Calculated properties

Within r2SCAN+rVV10, Ruddlesden-Popper Sr2HfO4 ((001) film at 0% biaxial strain, space group P42/ncm) (remark: not checked against measurements) is found to have an O contribution to the valence band maximum of 0.93, a Sr contribution to the valence band maximum of 0.05, a fractional contribution of hafnium to the conduction band edge of 0.81 and a fractional contribution of strontium to the conduction band edge of 0.15.
the Ruddlesden–Popper (RP) compound Ba$_{4}$Sn$_{3}$O$_{10}$ (relaxed to zero stress, I4/mmm symmetry) was studied in r2SCAN+rVV10 (remark: not checked against measurements), where its O contribution to the valence band maximum equals 0.99, its fractional contribution of tin to the conduction band edge equals 0.60 and its fractional contribution of oxygen to the conduction band edge equals 0.38.